Simulation summary

crystal & case & functional & remark & result \\
\hline
thermal ALD of CoSi2 on its own Si-terminated (111) face with [CoCl2(tmeda)] in the first half-cycle and SiH4 in the second & doses: 10 Pa for 2 s then 100 Pa for 10 s, with 5 s purges, tmeda: tetramethylethylenediamine & a mean-field microkinetic model on optB88-vdW//rev-vdW-DF2 (worse than guessing on published processes) & this model missed its lab check; growth from the precursor alone may be false; the precursor already loosens a ligand as it lands; the model has no sink for the precursor's carbon, so any that stays limits growth; some by-products' volatility is assumed; saturation is unsure, as dense layers rebuild the surface; self-limited growth & net areal density of Co atoms added per cycle at 100 °C 0.55 atoms/nm²; net areal density of Si atoms added per cycle at 100 °C 0.87 atoms/nm² \\
thermal CoSi ALD on Co/Si-terminated CoSi(100) using Co(iPr-dad)2/SiH2Cl2 cycles & doses: 10 Pa for 2 s then 100 Pa for 10 s, with 5 s purges, iPr-dad: 1,4-diisopropyl-1,4-diazabutadiene & a mean-field microkinetic model on r2SCAN+rVV10//rev-vdW-DF2 (worse than guessing on published processes) & this model missed its lab check; growth from the precursor alone may be false; the model has no sink for the precursor's carbon, so any that stays limits growth; some by-products' volatility is assumed; the slab's lower magnetic state isn't used; no growth of CoSi, with solid C favoured; that may be false, as this functional puts deposition too far uphill & net areal density of Co atoms added per cycle at 400 °C 0.014 atoms/nm²; net areal density of Si atoms added per cycle at 400 °C 0.029 atoms/nm² \\